Computed values

TiSnO4 in #8, aluminum-on-titanium substitution, 2a site at (0, 0, 0) | HSE | (+/-) thermodynamic transition level above the valence band edge: 0.76 eV | (+/-) thermodynamic transition level below the conduction band edge: 2.91 eV
Ag3CrF7(110) surface in #8, outermost layer AgF, subsurface F, Ag and F | r²SCAN | work function: 7.28 eV
La2NiO3F2(110) surface in #66, outermost layer a half-occupied layer of Ni, subsurface F, from the bulk band edges | HSE | electron affinity: 0.74 eV
GeSb3 in #166 | r2SCAN+rVV10 | d_NN(Ge–Sb): 2.74 angstrom
MgZn2-type BaMg2(0001) surface, outermost layer a half-occupied layer of Mg, subsurface Ba | r²SCAN | outward relaxation of surface Mg atoms relative to the slab center: -0.37 angstrom
LaRu3Si2 in #191, neutral silicon vacancy, μ_Si at the Si-rich limit | r²SCAN | formation energy E_f: 3.60 eV
Ba2ZnO3 in C2/c, O vacancy, site 4e at 0 0.0 0.25, in the growth that favours it most | r2SCAN with HSE06 band edges (remark: further charges may be stable) | midgap formation energy: 0.95 eV
ordered Mg0.25Zn0.75Se in #121, hydrogen interstitial | r2SCAN with HSE06 band edges | (+/-) thermodynamic transition level above the valence band edge: 1.70 eV | (+/-) thermodynamic transition level below the conduction band edge: 0.98 eV
β-silicon nitride, defect pair of a nitrogen vacancy and a carbon-on-nitrogen substitution | HSE | binding energy (p-type limit, E_F = E_v, energy released on pairing): -0.86 eV | binding energy (E_F = E_v + E_g/2, energy released on pairing): 1.19 eV | binding energy (n-type limit, E_F = E_c, energy released on pairing): -1.13 eV | binding energy (neutral defects, energy released on pairing): 2.02 eV
monoclinic barium bismuthate in #12 | r²SCAN | formation energy per atom: -2.00 eV/atom
BaBAsS4 in Pnma, (100) surface, ending in S over BAs, 2 S and S, from the bulk band edges | HSE | E_vac − E_VBM: 7.16 eV
YIn4Br7 in #12 | r2SCAN+rVV10 | energy above the ground-state hull: 52 meV/atom | cohesive energy per atom: 3.27 eV/atom | mass per unit volume: 4.59 g/cm³
normal spinel magnesium orthotitanate, aluminum-on-magnesium substitution, growth conditions most conducive to defect formation | r2SCAN with HSE06 band edges (remark: further charges may be stable) | midgap formation energy: -0.86 eV
Li4NpO5(110) surface in #87, outermost layer Li, subsurface O and Li, from the bulk band edges | r²SCAN | electron affinity: 3.13 eV
chalcopyrite-type CuPN2, hydrogen interstitial | HSE | (+/-) thermodynamic transition level above the valence band edge: 2.11 eV | (+/-) thermodynamic transition level below the conduction band edge: 1.17 eV
chalcopyrite silver gallium selenide in #122, selenium self-interstitial, growth conditions most conducive to defect formation | r2SCAN+rVV10 with HSE06 band edges | E_form at the VBM (q = +2): 1.56 eV | E_form at the VBM (q = +1): 1.25 eV | E_form at the VBM (q = 0): 1.57 eV | E_form at the VBM (q = -1): 3.65 eV | E_form at the VBM (q = -2): 5.30 eV
zinc-blende cadmium telluride, defect pair of an indium-on-cadmium substitution and an indium-on-cadmium substitution | HSE | M_tot (q = +2): 0 μB | M_tot (q = 0): 0 μB
indium oxide in #206, diffusion of interstitial zirconium, bixbyite, +4 charge state | HSE (remark: In r2SCAN a form with the displaced host atom further from the guest, or the host further rearranged, lies up to 0.8 eV below the lowest compact form; The lowest form's or the saddle's largest moves, in the smaller cell and then in HSE06, add up to over 0.8 Å, so HSE06's value is less sure) | migration barrier in all three dimensions: 1.58 eV
ordered Hf0.5Zr0.5O2 in #7, defect pair of the hydrogen interstitial and a magnesium-on-hafnium substitution, ordered alloy structure | r²SCAN (remark: the host may rearrange around Mg_Hf–H_i(+1)) | (+/-) thermodynamic transition level above the valence band edge: 0.22 eV
KZn2(BO3)Cl2 in #155, beryllium-on-boron substitution, growth conditions most conducive to defect formation | r2SCAN with HSE06 band edges (remark: further charges may be stable) | E_form at the VBM (q = +1): 3.09 eV | E_form at the VBM (q = 0): 2.21 eV | E_form at the VBM (q = -1): 4.29 eV
AgAl3As2Se2 in #115, carbon-on-arsenic substitution | r2SCAN with HSE06 band edges | acceptor ionization energy (0/-): 0.14 eV | (0/-) thermodynamic transition level below the conduction band edge: 1.92 eV
Cd3SeS2 in #43, sulfur-on-cadmium antisite defect, 16b site (0.01, 0.08, 0.5) | r2SCAN+rVV10 with HSE06 band edges | (2+/+) thermodynamic transition level above the valence band edge: 0.23 eV | (2+/+) thermodynamic transition level below the conduction band edge: 1.66 eV | (+/0) thermodynamic transition level above the valence band edge: 0.53 eV | donor ionization energy (+/0): 1.36 eV | acceptor ionization energy (0/-): 1.47 eV | (0/-) thermodynamic transition level below the conduction band edge: 0.42 eV
Zr2Ni2GaBi in I-42d, (101) surface, ending in ZrBi over Ni and ZrGa, from the bulk band edges | HSE | electron affinity: 3.76 eV
Ca2VO3 in P-3m1, (10-12) surface, ending in Ca2VO3 over Ca2VO3 | r2SCAN+U | outward relaxation of surface Ca atoms relative to the slab center: 0.04 angstrom | outward relaxation of surface V atoms relative to the slab center: -0.16 angstrom
alpha-germanium telluride, scandium-on-germanium substitution, growth conditions most conducive to defect formation | r2SCAN+rVV10 with HSE06 band edges (remark: further charges may be stable) | midgap formation energy: 0.90 eV
Mg2ZrO4(20-1) surface in #12, outermost layer O, subsurface Mg, from the bulk band edges | r²SCAN | E_vac − E_VBM: 5.92 eV
Y3InO(011) surface in #40, outermost layer Y, subsurface In | r2SCAN+rVV10 | work function: 2.99 eV
YAgSn2Se4 in P2/m, (100) surface, ending in half a plane of YSn over 2 Se, from the bulk band edges | r2SCAN+rVV10 | E_vac − E_VBM: 4.13 eV
LaPdSb2(001) surface in #129, outermost layer 2 Sb, subsurface La and, on the other side, outermost layer La, subsurface Sb | r2SCAN+rVV10 | γ_avg: 1.08 J m-2 | mean surface stress (f_xx + f_yy)/2 (tension positive): 0.7 N/m
Y3Ru4Ge13(110) surface in #223, outermost layer a half-occupied layer of Ru2Ge, subsurface 3 Ge | r²SCAN | work function: 4.09 eV
Ba2LaTaO6 in #14, titanium-on-tantalum substitution | r2SCAN with HSE06 band edges (remark: further charges may be stable) | (-/2-) thermodynamic transition level above the valence band edge: 4.96 eV | (-/2-) thermodynamic transition level below the conduction band edge: 0.13 eV
marcasite-type ruthenium diantimonide, germanium-on-antimony substitution, growth conditions most conducive to defect formation | r2SCAN with HSE06 band edges (remark: further charges may be stable) | midgap formation energy: 0.75 eV